First-principles data

We ran SevenNet-l3i5 (machine-learned potential) on Mg3Pb3S2Se4 in No. 8 and found that its formation energy from the elements is -0.8 eV/atom.
When PbPd5P in No. 123 is calculated with PBEsol, the formation energy from the elements is -0.4 eV/atom.
When In4Na4Po3Te in No. 8 is calculated with PBEsol, the formation energy from the elements is -0.4 eV/atom.
When Al2Ba4Ge2AsP in No. 6 is calculated with MACE-MPA-0 (machine-learned potential) (remark: doubtful: it relaxed to a cell whose proportions differ from the given one's by over 8%), the formation energy from the elements is -0.7 eV/atom.
We ran r²SCAN+rVV10 on CrNa3Cl6 in No. 163 (remark: doubtful: it includes the strain energy of another functional's geometry) and found that its formation energy from the elements is -1.9 eV/atom. Experimentally, it has a formation enthalpy of -415.7 kcal/mol, or -1.803 eV/atom.
We ran vdW-DF-cx on Al8PAs3Sb4 in No. 5 (remark: doubtful: it includes the strain energy of another functional's geometry) and found that its formation energy from the elements is -0.3 eV/atom.
When BaCuMnTe3 in P21/m is calculated with SOGGA (remark: doubtful: it includes the strain energy of another functional's geometry), the formation energy from the elements is -0.6 eV/atom.
We ran PBEsol on Ir2MgO6 in No. 136 and found that its formation energy from the elements is -1.3 eV/atom.